Simulation summary

DFT-PBEsol predicts that hexagonal diamond Si (10-10) (16.6-Å-thick slab passivated with hydrogen) has a film thickness t between the outermost non-hydrogen atom centers of 14.31 Å and a minimum interatomic distance excluding H atoms of 2.343 Å. DFT-PBEsol gives hexagonal-diamond Ge (10-10) (space group P63/mmc) (13.9-Å-thick slab passivated with hydrogen) a film thickness t between the outermost non-hydrogen atom centers of 11.45 Å and a minimum interatomic distance excluding H atoms of 2.444 Å. DFT-PBE gives the (11-20) surface of wurtzite SiGe (space group P63mc) (9.9 Å film, hydrogen-capped) a film thickness t between the outermost non-hydrogen atom centers of 7.819 Å and a minimum interatomic distance excluding H atoms of 2.402 Å.